- HfO₂(001) (monoclinic, clean surface), surface Hf atom (bonded to 6 O, and to Cl of the adsorbate; 1.2 Å below the adsorbate-free surface's top heavy atom) beside intact adsorbed BCl3, areal coverage of 0.95 per square nanometer: PBEsol ΔSCF on r2SCAN+rVV10 geometries (remark: its lab check passed, but had no case like this; the surface is metastable, as it has a lower form; at best metastable, as a reacted form is lower; a bond of the surface opens; less sure for a transition metal in a compound) Hf 4f7/2 core-level shift with respect to the substrate line 0.27 eV